[RPBE//rev-vdW-DF2] Mo(PhEt)2 adsorbed on Mo(321), PhEt: ethylbenzene (remark: the same calculation in rev-vdW-DF2 missed its lab check): Ead (negative = bound) = -2.89 eV, energy of formation from Mo(s), CH4(g) and H2(g) = 15.92 eV
[r2SCAN-D4//ωB97X-D3(BJ)] gas-phase ion-pair formation e⁻ + TiCpH3 → TiH3⁺ (rearranged) + Cp⁻ + e⁻ (remark: not checked against measurements): thermochemical onset at 0 K = 9.49 eV
[HSE06] Ba on Mo's site in free-standing monolayer 2H-MoS2 (remark: the same atoms are lower as another defect; such values missed their lab check): ε(0/+) − Ev = 0.31 eV, Ec − ε(0/+) = 1.91 eV, absolute (+1/0) transition level (vacuum level = 0) = -6.07 eV, ε(-/0) − Ev = 1.24 eV, Ec − ε(-/0) = 0.98 eV, absolute (0/-1) transition level (vacuum level = 0) = -5.13 eV
[rev-vdW-DF2] loss of one H atom from adsorbed AlH2Cl to the W(110) surface, leaving AlHCl* and H* (remark: this method missed its lab check): Ea from the adsorbed reactant = 0.02 eV, transition-state level on the energy profile, with the gas-phase reactant as zero = -3.35 eV
[r2SCAN ΔSCF on r2SCAN+rVV10 geometries] α-cristobalite SiO2(101) with 4.9 Q³ silanols/nm², N atom (in C12H31AlN3; bonded to 2 C and Al; accepting an H bond from O) of reacted Al(NEt2)3 (turned into C12H31AlN3 (with H from the slab, on O)), coverage 0.61 per nm² (remark: its lab check passed, but had no case like this; other products may be lower): N 1s core-level binding energy (CLBE, from the surface's pre-adsorption vacuum level, aligned to one measured peak) = 403.48 eV
[r2SCAN] amorphous In-Ga-Zn oxide (In:Ga:Zn = 2:2:1), O atom (bonded to 2 In and 1 Ga; 2.75 Å from the defect) at interstitial H (charge -1; as H on metal; nearest metals In at 1.7 Å, In at 3.1 Å, In at 3.2 Å, Ga at 3.4 Å and Ga at 3.5 Å) (remark: such values missed their lab check; a learned potential made the glass; usually not the lowest form at this charge; includes a lasting rearrangement of the glass): C_Q(¹⁷O) = 3.03 MHz, η (EFG) = 0.34
[HSE06 + Boltzmann transport with a constant mean free path] ScAuAl in P-62c, r2SCAN structure (remark: the same calculation in r2SCAN missed its lab check; so anisotropic that a polycrystal's value can lie far from the mean): ordinary Hall coefficient for B ∥ a and ωcτ ≪ 1 at 295 K (RH < 0 for electrons) = 5.59 ×10⁻¹⁰ m³/C, low-field ordinary Hall coefficient RH at 295 K for B ∥ c = 27.1 ×10⁻¹⁰ m³/C, orientationally averaged weak-field ordinary Hall coefficient at 295 K = 12.8 ×10⁻¹⁰ m³/C
[DD-r2SCAN + one-dimensional multiphonon theory with HSE06 coupling] rock-salt MgO, sulfur atom occupying an oxygen lattice site (S_O), net spin 1 μB at charge +1 and 0 μB at charge 0 (remark: from an extrapolated curve; such values missed their lab check badly, and real capture can be far faster): hole capture cross-section σp at 300 K via direct multiphonon emission, defect charge q = 0 before capture = 5.5e-15 cm²